Computed values

Calculations on Er-doped monoclinic Hf<sub>0.5</sub>Zr<sub>0.5</sub>O<sub>2</sub> (P21/c) with Er on 6.25% of cation sites and charge-compensating vacancies on 1.56% of O sites (cell and ions relaxed to zero stress, single Hf<sub>15</sub>Zr<sub>15</sub>Er<sub>2</sub>O<sub>63</sub> SQS cell) with r2SCAN+rVV10 yield a monoclinic angle of 99.2 degrees and a volume per cation site of 35.09 Å³.